Calculations on Au4TeSe5 (I4/m) with TM yield a density of states within about 0.2 eV of the Fermi level of 0.422 states/eV per atom.

Calculations on YIrGa5 (P4/mmm) with DFT-HSE06 (remark: without LO-TO splitting) yield a highest zone-center phonon frequency of 242 cm⁻¹.

Calculations on In2SbGaAlAs5 (Cm) with DFT-PBEsol yield a lowest optical phonon at the zone centre (negative if imaginary) of 40.75 cm⁻¹.

With DFT-PBEsol, we obtain for CsRb3Tl2In2Te4 (Pm) a hole mass (harmonic mean over directions) of 0.734 m_e, a shear modulus (Hill average) of 5.89 GPa, a Young's modulus (Hill average) of 15.57 GPa, a highest zone-centre vibration of the computed cell of 126.0 cm⁻¹, an energy of mixing from Cs2TlInTe2 and Rb2TlInTe2 in the Pm structure of 0.718 meV/atom and a Poisson's ratio (Hill average) of 0.322.